formula & symmetry & case & functional & remark & result \\
\hline
fluorinated ZnO(10-10) surface of wurtzite, 11.9 F per nm² & - & C atom (bonded to H and 2 O) of intact adsorbed HCOOH, coverage 0.75 per nm² & r2SCAN+rVV10 & the surface is metastable, as it has a lower form; at best metastable, as a reacted form is lower & bonded C–H distance 1.09 Å; length of the shortest carbon–oxygen bond 1.23 Å; largest bonded C–O distance 1.29 Å; vertical position with respect to the top non-H surface atom prior to adsorption 0.9 Å \\
BN & F-43m & Rh on B's site & r2SCAN with HSE06 band edges & such peaks were too low in GaN & peak emission energy E$_{em}$ for electron capture at charge +1 (if radiative) 2.74 eV \\
ScF3(100) at its fivefold site & - & ligand transfer F* + HCl → Cl* + HF, which hands Cl to a top Sc atom (originally bonded to 5 F), 1.62 nm² cell & RPBE//r2SCAN+rVV10 & r2SCAN+rVV10 missed its lab check on barriers; a barrierless path may exist; a higher saddle may lie on the way; a lower path may exist; a more strongly bound state lies off this path; the saddle covers only a later part of the step; the saddle may be that of another motion & overall barrier including desorption (largest rise from any state to a later one) 0.73 eV \\
Br-exchanged β-Si$_{3}$N$_{4}$(10-10) (initially 4.5 NH$_{2}$ and 4.5 NH per nm², 3.0 NH$_{2}$ per nm² replaced by Br) & - & 1.32 nm² cell & r2SCAN+rVV10 & - & change in vacuum level on surface modification, aligned to the potential in the slab interior 1.14 eV \\
ring opening of adsorbed cyclo[C(CHCH)CCCHCH] to adsorbed CHCHCCHCHCC on Al-terminated NiAl(100) & - & - & rev-vdW-DF2 & - & C–C distance at the transition state (breaking bond) 2.22 Å; ν$_{imag}$ of the transition state (magnitude, slab frozen) 279 cm^-1; Q$_{ads}$^TS (Bader, net) -3.87 e; ZPE correction to E$_{a}$,fwd -0.09 eV \\
the reaction HCOOH* → CHOH* + O* on Ru(0001) precovered with 2.9 CH2CHCH2 per nm² & - & 1.02 nm² cell & rev-vdW-DF2 & this method missed its lab check on clean surfaces' barriers & activation energy (E$_{a}$) relative to the adsorbed reactant state 0.64 eV; E$_{TS}$(covered) − E$_{TS}$(clean), both relative to the gas phase 0.11 eV \\
diamond (C) & - & substitutional Sc, charge 0, spin 1/2, about Cs symmetry & DD-PBE0 on HSE06 geometries & - & total carbon spin population 0.88 electrons; total scandium spin population 0.12 electrons \\
Ga$_{2}$O$_{3}$ in the amorphous state & - & O atom (bonded to 3 Ga; 3.05 Å from the defect) at an O vacancy (charge 0; the missing O was bonded to 3 Ga; nearest metals Ga at 1.6 Å, Ga at 1.6 Å, Ga at 2.7 Å, Ga at 3.1 Å and Ga at 3.6 Å) & r²SCAN & not checked against measurements; a learned potential made the glass; with the core hole its sign may differ & initial-state O 1s core-level binding energy shift relative to the O average in the defect-free film 0.80 eV; initial-state O 1s core-level shift (CLS) from the same atom's binding energy in the pristine structure 0.04 eV \\